First-principles data

| Formula | Symmetry | Case | Functional | Remark | Result |
|---|---|---|---|---|---|
| AgAl$_2$CuO$_4$ | P-6m2 | biaxial ε$_∥$ = -1%, (0001) plane | PET-OMAD-S (machine-learned potential) | - | mean lattice thermal conductivity at 300 K 37.65 W/(m K); lattice thermal conductivity across the c axis at 300 K 44.77 W/(m K); lattice thermal conductivity along the c axis at 300 K 23.42 W/(m K); mean lattice thermal conductivity at 300 K with a single isotope of each element 38.03 W/(m K) |
| CHf$_2$Sn MAX phase | - | under +4.5% shear between [1-100] and [0001] | DFT (r2SCAN) | without LO-TO splitting | highest zone-center phonon frequency 597 cm-1 |
| indium(III) hydride (InH$_3$) | Immm | - | HSE06+D3(BJ) | - | theoretical band gap 0.00 eV |
| Cr$_2$MoNb$_2$Ta | Cmmm | biaxial ε$_∥$ = +1.2%, (010) plane | hybrid DFT (HSE06) | - | lowest optical phonon at the zone centre (negative if imaginary) 78.18 cm⁻¹ |